Crystal, Case, Theory, Remark, Defect level (0/-1) above E_V of silicon [eV]
an O vacancy near the interface of SiO2 on Si(001), "3.1 Å into the amorphous SiO2 from interface 2, at a site bonded to 2 Si", r²SCAN, one site in one model; one charge is only metastable; its rebonding leaves an atom further out short of a bond; the defect moves or rebonds away from this site; the same calculation in HSE06 missed its lab check, 2.41